Simulation summary

DFT-r2SCAN predicts that interstitial Cu at the (110) antiphase boundary in AlAs (No. 216) (after a lateral shift from the ideal structure, charge state +1) has a distance from Cu to its nearest atom (on the lowest site in the fault) of 2.452 Å and a distance from Cu to its nearest atom (far from the fault) of 2.487 Å.
DFT-r2SCAN gives interstitially incorporated Cu in amorphous Al3O3N (charge state +1, averaged over the lowest-energy site in each cell) (remark: this method missed its lab check; a learned potential made the glass) a distance from Cu to its nearest atom of 1.87 Å.
DFT-r2SCAN gives a-C:H (36% H) containing one added Cu atom (charge state 0, averaged over the lowest-energy site in each cell) (remark: this method missed its lab check; the glass is a bond-switching model) a distance from Cu to its nearest atom of 2.00 Å.
DFT-r2SCAN predicts that an interstitial Cu atom in amorphous hydrogenated silicon carbonitride, a-SiCN:H, containing 39 at.% H (charge state -1, averaged over the lowest-energy site in each cell) (remark: this method missed its lab check; the glass is a bond-switching model) has a distance from Cu to its nearest atom of 1.63 Å.